## Mn₄LiCo₇Si₄ in Immm, close pair
r2SCAN results
closest separation of the Li atom pair: 2.837 Å

## LiHg₁₁Se₆Te₆ in P1, far pair
r2SCAN results
closest separation of the Li atom pair: 7.941 Å